Computed values

1. BaLaPSe in R3m, #160: DFT (PBEsol) theoretical band gap 0.7 eV
2. Ni7Ag in Fm-3m, #225: HSE12 theoretical band gap 0.0 eV
3. Y2TeS in R3m: SCAN theoretical band gap 0.0 eV
4. ordered WTe1.75S0.25 in Pm, #6, +0.75% biaxial strain in the (001) plane: HSEsol theoretical band gap 0.0 eV
5. layered perovskite Sr2Nb2O7 in Cmc21, #36, -1.6% uniaxial strain along [001]: HSE06 hybrid DFT theoretical band gap 4.1 eV; vs measured: unstrained Sr2Nb2O7 (layered perovskite, Cmc21): band gap 3.9 eV
6. MgPb5Se6 in R32, #155: DFT-LDA theoretical band gap 0.7 eV
7. TiIrNi2Ge2 in P4mm, #99: HSE06 hybrid DFT theoretical band gap 0.0 eV
8. ZrCoSi in Pnma, #62, +2.4% biaxial strain in the (010) plane: r2SCAN+rVV10 theoretical band gap 0.0 eV
9. PdO2F2 in P-1, #2, at 0.5 GPa: HSE06+D3 theoretical band gap 2.3 eV
10. VCrP8 in C2, #5, on the lattice of TiCrP8: r2SCAN meta-GGA (remark: doubtful) theoretical band gap 0.0 eV
11. BaTiPb2O6 in P4mm: revTPSS theoretical band gap 0.4 eV
12. TaCo2Al5 in I4/mmm: HISS+SOC theoretical band gap 0.0 eV